Simulation summary

crystal & system & functional & remark & result \\
\hline
amorphous SiO2 with 4.1 OH per nm² & reaction O-H* + O-HfI3* → (O)2HfI2* + HI (later ligand exchange; following O-H* + HfI4 → O-HfI3* + HI; the grafted Hf is bonded to one O and one OH of the surface), 1.45 nm² cell & ωB97M-V//r²SCAN+rVV10 & r2SCAN+rVV10 missed its lab check on barriers; one patch of a glass that a learned potential made & forward activation energy 0.65 eV; reverse barrier from the adsorbed products 0.49 eV; maximum uphill energy along the full pathway through desorption, from any state to any later one 0.65 eV \\
NH$_{2}$- and H-passivated Si(100)-2×1 with one of each per dimer, lined up on opposite sides of the dimer row & reaction N-H* + AlMe3 → N-AlMe2* + CH4 (first ligand exchange), A$_{cell}$ = 1.18 nm² & rev-vdW-DF2//r²SCAN+rVV10 & r2SCAN+rVV10 missed its lab check on barriers & intrinsic activation energy (adsorbed state to transition state) 1.02 eV; TS energy relative to isolated reactants -0.25 eV; reverse barrier from the adsorbed products 1.16 eV \\